Calculations on Mo6Ta [No. 139] with r2SCAN yield an average volume per atom of 15.9 Å³ per atom.